Calculated properties

[RhCl(CO)₂]2 + H₂ thermal ALD of Rh on an Rh(111) substrate, doses: 10 Pa for 2 s then 100 Pa for 10 s, with 5 s purges | a mean-field microkinetic model on r2SCAN+rVV10//rev-vdW-DF2 (worse than guessing on published processes) (remark: this model missed its lab check; the model has no sink for the precursor's carbon, so any that stays limits growth; the slab's lower magnetic state isn't used; no growth of Rh; that may be false, as this functional puts deposition too far uphill) | net areal density of Rh atoms added per cycle at 100 °C 0.0074 atoms/nm²